r²SCAN+rVV10 predicts that TaSi2(0001) (P6422) deposited on TaN(10-10) (P-6m2) has a W_sep of 2.68 J/m^2, a shortest interatomic distance across the interface of 1.82 angstrom and a work function of TaSi2 minus that of TaN of -0.964 eV. r²SCAN+rVV10 gives P63/mmc InGaO3(10-12) on Pmn21 Ag3PS4(100) a W_sep of 0.798 J/m^2, a shortest interatomic distance across the interface of 2.08 angstrom and an interfacial dipole shift of 0.725 eV. r²SCAN+rVV10 predicts that LaMg2(100) (Fd-3m) deposited on GaP(100) (F-43m) (remark: this method failed a lab check: work of separation) has a W_sep of 2.28 J/m^2. r²SCAN+rVV10 predicts that ScN(100) (Fm-3m) deposited on BaS(100) (Fm-3m) has a W_sep of 0.557 J/m^2, a shortest interatomic distance across the interface of 2.91 angstrom and an interfacial dipole shift of 0.804 eV. r²SCAN+rVV10 gives RuAl(100) (Pm-3m) deposited on Na3As(10-10) (P63/mmc), lattice match 3 (remark: this method failed a lab check: work of separation) a W_sep of 2.06 J/m^2. r²SCAN+rVV10 gives Fm-3m Al(111) on P41212 Ti5Si4(001) a W_sep of 2.82 J/m^2, a shortest interatomic distance across the interface of 2.46 angstrom and a work function of Al minus that of Ti5Si4 of -0.00648 eV. r²SCAN+rVV10 gives bilayer CdI2 (group 166) a work of separation W_sep of 0.194 J/m^2, a tangential stiffness of 8.60 GPa/nm and a vertical separation Δz from the lower layer's top atom to the upper layer's bottom atom of 3.47 angstrom. r²SCAN+rVV10 predicts that VN(100) (Fm-3m) deposited on ScSi(001) (Cmcm) has a W_sep of 1.57 J/m^2, a shortest interatomic distance across the interface of 1.90 angstrom and a work function of VN minus that of ScSi of -0.0358 eV.